DFT results

When fluorine at an interstitial site in rhombohedral lanthanum aluminate (space group R-3c) (lowest-energy state along the hop path) is calculated with DFT (r2SCAN) (remark: rough, as the host's stress is far from linear; a rival form or path lies close; depends on the cell's size; not checked against measurements), the lowest principal value of the elastic dipole (positive if it expands the crystal) (charge -1, Fermi level at the valence band top) is 7.2 eV, the middle principal value of the elastic dipole (positive if it expands the crystal) (charge -1, Fermi level at the valence band top) is 8.6 eV and the highest principal value of the elastic dipole (positive if it expands the crystal) (charge -1, Fermi level at the valence band top) is 37.4 eV.
When 2H-WSe2 (P63/mmc) with Nb on 3.12% of the W sites (5.0×10²⁰ cm⁻³) (bulk layered crystal, periodic array of neutral dopants, at the undoped r2SCAN+rVV10 lattice, no spin-orbit coupling) is calculated with r²SCAN on r²SCAN+rVV10 geometries (remark: the same calculation in HSE06 missed its lab check), the calculated change in the band gap on doping (between the host-like band edges) is -0.029 eV.
When N occupying the oxygen site in amorphous 2:1:3 In-Ga-Zn oxide (O site, originally CN = 3 with r(O–Zn) = 1.88, 1.92 Å and r(O–In) = 2.04 Å) is calculated with DFT (r2SCAN) (remark: a learned potential made the glass; not checked against measurements, and a related check on crystals missed; a single hole may be bound too weakly; one site in one model), the transition level below conduction band (0/-1) is -0.17 eV and the transition level above valence band (0/-1) is 1.36 eV.
When an O atom (bonded to 1 In, 1 Ga and 1 Zn; 2.87 Å from the defect) at an O vacancy holding one H (charge +1; as H on metal; the missing O was bonded to 1 In and 2 Ga; nearest metals In at 2.0 Å, Ga at 2.7 Å, Ga at 2.9 Å, Zn at 3.2 Å and Zn at 3.3 Å) in amorphous InGaZnO4 of low density (4.75 g/cm³) is calculated with DFT (r2SCAN) (remark: not checked against measurements; a learned potential made the glass; includes a lasting rearrangement of the glass; without the cell's charged background, about 0.2 eV higher per unit of positive charge; with the core hole its sign may differ), the initial-state O 1s binding-energy shift (relative to its element's mean in the defect-free film) is 0.38 eV and the initial-state O 1s binding-energy shift (relative to the same atom without the defect) is -0.04 eV.
We ran DFT (r2SCAN) on barium substituting for hafnium next to silicon substituting for hafnium in monoclinic hafnium oxide (charge -2, C1 symmetry, local vibrational mode: the 2nd highest of 2, mainly a stretch of O-Si) (remark: its lab check passed, but had no case like this) and found that its harmonic wavenumber is 880 cm-1, its harmonic wavenumber (³⁰Si in place of ²⁸Si at the defect's Si) is 871 cm-1 and its harmonic wavenumber (¹⁸O in place of ¹⁶O at an O 1.64 Å from the defect's Si) is 853 cm-1.
We ran transition-state theory on r²SCAN+rVV10 on the reaction [C4H3N]H* + HfCl4 → [C4H3N]HfCl3* + HCl at a full inhibitor layer of pyrrole (bound by pyrrole → C4H4N* + ½ H2; 4.7 per nm²) on clean tungsten (110) surface (surface cell area 1.48 nm², p = 10 Pa) (remark: not checked against measurements; with estimated vibrations) and found that its log10 of the net rate per site in s⁻¹, ignoring competing reactions (150 °C) is -5.9, its log10 of the net rate per site in s⁻¹, ignoring competing reactions (250 °C) is -5.0 and its log10 of the net rate per site in s⁻¹, ignoring competing reactions (350 °C) is -4.4.
We ran hybrid DFT (HSE06) on a silicon dangling bond (three carbon neighbors) with added hydrogen near the interface between SiO₂ and the (1-100) face of 4H-SiC (distance 0.4 Å from interface 2 into 4H-SiC) (remark: one site in one model; the defect moves or rebonds away from this site) and found that its net spin moment (charge state +1) is 1 μB and its largest Hirshfeld spin of one atom, on C (charge state +1) is 0.59 μB.
We ran harmonic transition-state theory on rev-vdW-DF2 on SiCl₃OH* → SiCl₃* + OH* on Si-terminated tetragonal MoSi₂(112) (remark: this method missed its lab check on barriers) and found that its log10 of the forward rate constant in s⁻¹ (200 °C) is 3.4, its log10 of the forward rate constant in s⁻¹ (300 °C) is 4.8, its log10 of the forward rate constant in s⁻¹ (400 °C) is 5.9, its log10 of the backward rate constant in s⁻¹ (300 °C, per site at unit coverages) is -4.1 and its log10 of the reaction probability per collision from the gas (300 °C) is -7.6.
We ran r²SCAN-D4//ωB97X-D3(BJ) on the gas-phase ion-pair formation e⁻ + V(O)Me → VO⁺ + CH3⁻ + e⁻ (remark: not checked against measurements) and found that its thermochemical threshold energy at 0 K is 9.92 eV.
We ran HSE06 on r²SCAN+rVV10 geometries on a free-standing (100) film of 5 cation layers cut from rock salt (Fm-3m) AlN (bare) (remark: this method missed its lab check; the k-mesh can miss a band edge) and found that its ionisation energy (from the bulk band edge, mean of both faces) is 5.24 eV.
When gaseous CHCN is calculated with ωB97M-V//ωB97X-D3(BJ) (remark: not checked against measurements), the adiabatic ionization energy is 10.61 eV.
We ran ωB97X-D3(BJ) on the product complex (PC) for the ligand exchange MoF₅(g) + AlH₃(g) → MoHF₄(g) + AlH₂F(g) (2S+1 = 2) and found that its entropy at 298 K and 1 bar relative to the separated reactants is -147.6 J/(mol K), its Mo-Al distance (additional bond between the two reactants) is 2.86 Å, its Mo-Al Mayer bond order (additional bond between the two reactants) is 0.25, its Mo-H distance (additional bond between the two reactants) is 1.74 Å, its Mo-H Mayer bond order (additional bond between the two reactants) is 0.67 and its F-Al distance (additional bond between the two reactants) is 1.75 Å.
When Sc(CH3NC(CH3)NCH2)Cp2 adsorbed on Sc/Si-terminated ScSi(010) (axes c < a < b) is calculated with RPBE//rev-vdW-DF2 (remark: the same calculation in rev-vdW-DF2 missed its lab check; the program warned about an electronic state), the formation energy (against Sc(s), CH4(g), NH3(g) and H2(g)) is 15.58 eV.
When the reaction MoO2Cl2 → MoO2Cl* + Cl* on bare NiAl(110) (0.92 nm² cell) is calculated with rev-vdW-DF2//r²SCAN+rVV10 (remark: r2SCAN+rVV10 missed its lab check on barriers; a higher saddle may lie on the way; a structure isn't fully relaxed), the activation barrier (from the adsorbed state) is 0.20 eV.
When Ca(C₂H₃O₂)(H₂O)₆⁺ (aq) (dodecahedral, singlet, ligand bound by 2 carboxyl O; ligand, in any protonation state: acetate) is calculated with ωB97M-V/SMD//B3LYP-D4 with no outer waters, the lowest Wiberg bond order from Ca to the ligand's carboxyl O is 0.06, the highest Wiberg bond order from Ca to the ligand's carboxyl O is 0.07, the lowest Wiberg bond order from Ca to water is 0.05 and the highest Wiberg bond order from Ca to water is 0.06.
We ran one-shot HSE06 on r²SCAN+rVV10 orbitals and geometries on a Pca2_1 Hf₀.₅Zr₀.₅O₂ (110) slab in vacuum (8 cation layers) (polar axis: c, ordering: alternate Hf and Zr planes, adsorbate loading per face: 4 H₂O per 37 Å²) (remark: the same calculation in r2SCAN+rVV10 missed its lab check) and found that its surface energy (mean of both faces, relative to the crystal and free H2O at 0 K) is -0.49 J/m² and its energy change from the bare film (per H2O taken up, negative if favorable) is -1.199 eV.